Calculated properties

- intermediate in the aqueous cleavage of the Si-Cl bond of Si(OSiH3)2(OH)-Cl (a cluster model of SiO2 with leftover Cl) by F⁻, 3 further explicit waters, etchant at 1 mol/L, associative path; at this point: adduct: B3LYP-D4/C-PCM r(Si–Cl_leaving) 2.480 Å, Si-F bond length (entering group) 1.715 Å, angle between the newly formed bond and the leaving-group bond 179 °
- gaseous disilazane: binary-encounter-Bethe (BEB) theory on Hartree-Fock orbitals with an ωB97M-V threshold (remark: not checked against measurements) electron-impact TICS at 70 eV 10.4 Å², electron-impact TICS at 100 eV 9.89 Å², electron-impact TICS at 200 eV 7.53 Å², electron-impact TICS at 500 eV 4.27 Å², electron-impact TICS at 1000 eV 2.55 Å²
- hexagonal Al5W [P6_322, No. 182], randomly placed W atoms on Al sites, Al-site fraction 8%, overall site fraction 6.2/100: PBEsol electronic density of states at the Fermi energy, N(EF) 0.30 states/(eV atom)
- electron-impact dissociative attachment of SiFBr2 gas forming SiFBr and Br⁻: r2SCAN-D4//ωB97X-D3(BJ) (remark: not checked against measurements) thermodynamic threshold (T = 0 K) -0.90 eV
- BN [F-43m], interstitial Co: G0W0 from r2SCAN + r2SCAN relaxation energies (remark: a lower state may be missing; less sure for a partly filled d or f shell; the host's gap may be too narrow; not converged with the cell's size; not checked against measurements) acceptor level (0/-) above Ev 4.34 eV
- AlMe3 adsorbed on bare bixbyite In2O3(111), molecular adsorbate, areal density 0.56 nm⁻²: RPBE-D3//r2SCAN+rVV10 (remark: not checked against measurements; counts from the monomer, though the vapour can be largely dimers; at best metastable, as a reacted form is lower in r2SCAN+rVV10) adsorption energy, negative when adsorption is favourable -1.88 eV
- CF3⁺ + C6F5 + 2e⁻ fragmentation channel of gas-phase C7F8 under electron impact, parent molecule: octafluorotoluene: PBE0-D3(BJ)//ωB97X-D3(BJ) thermodynamic threshold (T = 0 K) 13.50 eV
- *SiHF3 → *SiHF2 + *F over Rh(111): RPBE//rev-vdW-DF2 (remark: it probably has a faster way to split; DFT didn't follow the whole path) Ea,app (from the gas-phase reactant) 1.36 eV
- N adatom overlayer on Si-terminated WSi2(112) (tetragonal phase), simulation cell of 1.24 nm² in the surface plane: RPBE//rev-vdW-DF2 (remark: not checked against measurements) ΔEf per adsorbate at 0.8 nm^-2 vs. N2(g), mean -0.54 eV, ΔEf per adsorbate at 2.4 nm^-2 vs. N2(g), mean -0.63 eV
- adsorbate-free Ir(111), C atom (bonded to H, 2 C and Co; one of 5 alike) of intact adsorbed CoCp(CO)2, at a coverage of 0.98/nm²: RPBE ΔSCF on r2SCAN+rVV10 geometries (remark: its lab check passed, but had no case like this; partly dissociated, with a bond stretched by over 18%; at best metastable, as a reacted form is lower) carbon 1s electron binding energy below the Fermi level after calibration against a single experimental peak 284.36 eV
- amorphous In-Ga-Zn oxide (In:Ga:Zn = 1:3:6), O atom (neighbours Ga at 1.79 Å (which has 4 O), Ga at 1.79 Å (4 O), Zn at 2.39 Å (5 O); 2.58 Å from the defect) at an O vacancy holding one H (charge +1; as H on metal; the missing O was bonded to 1 Ga and 3 Zn; nearest metals Zn at 1.8 Å, Zn at 1.9 Å, Zn at 2.3 Å, Ga at 2.8 Å and Zn at 3.3 Å): HSE06 ΔSCF on r2SCAN geometries (remark: not checked against measurements; a learned potential made the glass; without the cell's charged background, about 0.2 eV higher per unit of positive charge) oxygen 1s core-level binding energy minus its mean value in the film without defects 0.34 eV
- the gas-phase dissociative electron attachment e⁻ + CF3CHFCHF2 → CHF2CHF⁻ (as loosely held pieces) + CF3, parent molecule: 1,1,1,2,3,3-hexafluoropropane: ωB97M-V//ωB97X-D3(BJ) (remark: not checked against measurements) thermodynamic threshold (T = 0 K) 2.21 eV
- LaMg2Ni [Cmcm], r2SCAN structure, axes a < c < b: r²SCAN product of bulk resistivity and electron mean free path for current along a, with constant mean free path 13.0 ×10⁻¹⁶ Ω m², ρ₀λ product along b (constant mean free path approximation) 35.2 ×10⁻¹⁶ Ω m², c-axis ρ₀λ figure of merit in the constant-mean-free-path approximation 21.3 ×10⁻¹⁶ Ω m², resistivity × mean free path (constant MFP, based on direction-averaged conductivity) 19.7 ×10⁻¹⁶ Ω m²
- rhombohedral Y2Rh3Ge [R-3m, No. 166], monocrystalline with (0001) top facet, current flow in the plane of that facet and normal to [11-20], zero surface specularity: r2SCAN + a Boltzmann size-effect model (remark: not checked against measurements; its bulk resistivity comes from a calculation that missed its lab check) 295 K resistivity of a square nanowire, 5 nm × 5 nm cross-section 81.2 micro-ohm cm, 295 K resistivity of a square nanowire, 10 nm × 10 nm cross-section 60.2 micro-ohm cm, 295 K resistivity of a square nanowire, 20 nm × 20 nm cross-section 49.5 micro-ohm cm
- Mo3Si [Pm-3n]: r²SCAN cell parameter a 4.890 Å [expt.: a = 4.892 Å (A15)]
- gaseous InEtCl⁺, singlet, cation of: chloro(ethyl)indium: ωB97X-D3(BJ) zero-point energy 1.821 eV
- 3-layer WS2 nanosheet with mirror-symmetric AbA–BcB–AbA stacking, stacking listed bottom to top, anions in uppercase, symmetric dual-gate doping, electronic temperature 300 K, fixed atomic positions: rev-vdW-DF2 with spin-orbit coupling (remark: not checked against measurements) fraction of the doped electrons in layer 1 from the bottom at n = 1×10¹³ cm⁻² 0.33, fraction of the doped electrons in layer 2 from the bottom at n = 1×10¹³ cm⁻² 0.35, fraction of the doped electrons in layer 3 from the bottom at n = 1×10¹³ cm⁻² 0.33, fraction of the doped electrons in layer 1 from the bottom at n = 3×10¹³ cm⁻² 0.35, fraction of the doped electrons in layer 2 from the bottom at n = 3×10¹³ cm⁻² 0.30, fraction of the doped electrons in layer 3 from the bottom at n = 3×10¹³ cm⁻² 0.35
- alpha-AlF3 [R-3c], W on Al's site: DD-RSH-CAM minimum W–F interatomic distance in charge state +3 1.79 Å, tungsten displacement from the lattice site in the +3 charge state 0.00 Å, minimum W–F interatomic distance in charge state +2 1.82 Å, tungsten displacement from the lattice site in the +2 charge state 0.01 Å, minimum W–F interatomic distance in charge state +1 1.92 Å, tungsten displacement from the lattice site in the +1 charge state 0.01 Å
- isolated neutral Y–W diatomic system, pair energy minus the sum of the isolated-atom energies, lowest state found: scalar-relativistic r2SCAN (remark: not checked against measurements; lacks spin-orbit coupling, which matters here) interatomic potential energy U(r) at r = 1.1 Å 138.2 eV, interatomic potential energy U(r) at r = 1.2 Å 86.58 eV, interatomic potential energy U(r) at r = 1.3 Å 53.97 eV, interatomic potential energy U(r) at r = 1.4 Å 32.87 eV, interatomic potential energy U(r) at r = 1.5 Å 19.42 eV, interatomic potential energy U(r) at r = 1.6 Å 10.97 eV
- formation of GeH3 and CH4 from GeH4 and CH3 via gas-phase abstraction: transition-state theory with Eckart tunneling on r2SCAN-D4//ωB97X-D3(BJ) log₁₀ of the second-order rate constant (cm³ molecule⁻¹ s⁻¹) in the infinite-pressure limit at 100 °C -12.9, log₁₀ of the second-order rate constant (cm³ molecule⁻¹ s⁻¹) in the infinite-pressure limit at 200 °C -12.4, log₁₀ of the second-order rate constant (cm³ molecule⁻¹ s⁻¹) in the infinite-pressure limit at 300 °C -12.1, log₁₀ of the second-order rate constant (cm³ molecule⁻¹ s⁻¹) in the infinite-pressure limit at 400 °C -11.9
- a Si dangling bond (backed by two O and one Si) near the interface of SiO2 on Si(001) (model 2), 0.9 Å into the amorphous SiO2 from interface 1, total charge -1, reaction: Si-H → H in one of that atom's back bonds: r²SCAN (remark: one path at one site in one model; the bonds that change differ from those named; only H's modes are counted; the same calculation in HSE06 missed its lab check) zero-point energy correction to the forward activation energy, with hydrogen -0.057 eV, ΔZPE of the forward barrier for D -0.040 eV, ZPE correction to the reverse activation energy (H) -0.023 eV, zero-point vibrational energy correction to the reverse activation barrier, deuterium isotope -0.016 eV, ΔZPE of reaction for H -0.034 eV, zero-point energy correction to the reaction energy, with deuterium -0.024 eV
- dimer-reconstructed Si(100)-(2×1) surface with each dimer atom capped by one H, etch step (*Si)SiH3 + *Si-H → *Si-*Si + SiH4(g), where the two that stay were already bonded before the step (SiH4 leaving, with a neighbour's H; once the site has reacted with 2 H2), lateral cell area of 1.18 nm²: HSE06-D3(BJ)//r2SCAN+rVV10 (remark: not checked against measurements) ΔE to separated products, best site found 1.81 eV, reaction energy to the adsorbed products, before desorption 1.70 eV
- a-SiO2 with a surface OH coverage of 4.1 per nm², reaction Ru(tmm)(CO)3 → Ru(tmm)(CO)2* + CO (Ru(tmm)(CO)3 = tricarbonyl(trimethylenemethane)ruthenium) at a full inhibitor layer of butanoic acid (bound by nPrCOOH + OH* → C4H7O2* + H2O; 3.4 per nm²), surface cell area 1.45 nm², p = 10 Pa: transition-state theory on ωB97M-V//r2SCAN+rVV10 (remark: not checked against measurements; an unconfirmed saddle; one patch of a glass that a learned potential made; the separated products may be too high; the slab has a lower form; with estimated vibrations) log10(net TOF / s⁻¹) at 150 °C, without competing reactions -13.4, log10(net TOF / s⁻¹) at 250 °C, without competing reactions -11.2, log10(net TOF / s⁻¹) at 350 °C, without competing reactions -9.6
- rhombohedral IGZO [R3m, No. 160], Mg_{i} defect, ordered cell, defect charge +2, defect density 1e20 cm⁻³, scattering by free carriers not included: PBEsol (partly with r2SCAN force constants) + T-matrix and Boltzmann transport (remark: the same calculation in r2SCAN missed its lab check on dopants that give free carriers; the defect's scattering is probably a little low; the real, disordered material conducts heat much less well) average phonon-defect scattering rate at 0.5 THz 0.028 ns⁻¹, average phonon-defect scattering rate at 1 THz 0.37 ns⁻¹, average phonon-defect scattering rate at 1.5 THz 2.2 ns⁻¹, average phonon-defect scattering rate at 2 THz 11 ns⁻¹, average phonon-defect scattering rate at 3 THz 110 ns⁻¹, average phonon-defect scattering rate at 4 THz 120 ns⁻¹
- interstitial O2 molecule in amorphous In-Ga-Zn oxide (In:Ga:Zn = 2:1:3), at a site beside a void where it rests at charge 0 as a triplet O2 molecule, with O bonded to Zn at 2.29 Å, and O bonded to In at 2.55 Å: DD-PBE0 (remark: a learned potential made the glass; not checked against measurements, and a related check on crystals missed; one site in one model; includes a lasting rearrangement of the glass) transition level (0/2-) below Ec 1.45 eV, double acceptor level (-/2-) below Ec 1.44 eV
- aqueous cleavage of the Ge-O bond of GeH(GeH3)2-OH (a cluster model of germanium) by F⁻, plus 3 explicit H2O, etchant conc. 1 M, proceeding associatively: r2SCAN-D4/SMD//B3LYP-D4 (remark: this method missed its lab check; rough, as its top isn't a saddle) free energy of activation ΔG_act (25 °C, max. rise from reactants or any prior minimum) 82.6 kJ/mol, log10 of the reaction rate per bond in 1/s from the Eyring equation at 25 °C with 1 M etchant -1.7
- first intermediate in the cleavage of the Si–Ge bond of the SiGe cluster model Si(SiH3)2(OH)-GeH3 by HF2⁻ in water, 3 further explicit waters, etchant at 1 mol/L, associative path; at this point: adduct: B3LYP-D4/C-PCM r(Si–Ge_leaving) 2.402 Å, Si-F bond length (entering group) 1.824 Å, angle between the newly formed bond and the leaving-group bond 91 °
- B2 ScAg, single-crystalline, specularity parameter p = 0, average over crystal orientations: PBEsol + a Boltzmann size-effect model (remark: not checked against measurements; its bulk resistivity comes from a calculation that missed its lab check) resistivity at 295 K for a film thickness of 5 nm 31.4 micro-ohm cm, resistivity at 295 K for a film thickness of 10 nm 26.0 micro-ohm cm, resistivity at 295 K for a film thickness of 20 nm 23.4 micro-ohm cm, resistivity at 295 K for a film thickness of 50 nm 22.0 micro-ohm cm
- BPSG oxide with atomic ratios B/Si = 3/14 and P/Si = 2/14 (simulation cell Si28B6P4O75), one HCl molecule, guest stationary in the most stable position of one cell, its centre 3.12 Å from the nearest atom of the empty glass, nearest guest–host pair H–O at 1.72 Å: r2SCAN+rVV10 (remark: the glass is a bond-switching model; for the intact gas, which may also react with the glass) QTAIM charge of the molecule -0.02 e, molecular bond length 1.328 Å, greatest distance moved by any atom of the glass 0.13 Å, deformation energy of the glass 0.08 eV
- non-crystalline In–Ga–Zn oxide with [In]:[Ga]:[Zn] = 5:1:6, O atom (bonded to 1 In and 3 Zn at 1.95 to 2.14 Å), undefected host, quenched structure no. 4: HSE06 on r2SCAN geometries (remark: such values missed their lab check; a learned potential made the glass) C_Q(¹⁷O) -2.62 MHz
- a 2-atom Al cluster on bare MgO(100), lowest flat-lying form: r2SCAN+rVV10 shortest intracluster Al–Al distance 2.74 Å, d_min to surface O 1.93 Å, cluster charge by Bader (QTAIM) partitioning 0.25 e, cluster-projected net spin moment, Hirshfeld scheme 0.0 Bohr magnetons, metal–support adhesion energy of the whole cluster, with the free cluster held in its adsorbed shape (positive if bound) 2.63 eV
- the aqueous reaction HCl + Zr(OH)3(OZrF3) → ZrF3Cl + Zr(OH)4, undissociated molecules at 1 mol/L in pure water, no explicit solvent: DLPNO-CCSD(T)/CBS//B3LYP-D4 plus ωB97M-V/SMD solvation (remark: checked against only a few measurements) ΔG at 25 °C -0.1 kJ/mol